DD-PBE0 on HSE06 geometries predicts that Zr-site Al next to an interstitial H atom (Al_Zr–H_i) in monoclinic ZrO2 (P21/c) (charge -1, spin 1/2, about C1 symmetry, nucleus: Zr with 7 O at 2.03 to 2.31 Å, 3.92 Å from the atom with the most spin) (remark: not checked against measurements; this charge is never the stable one) has a ⁹¹Zr quadrupole coupling constant C_Q of -31.8 MHz.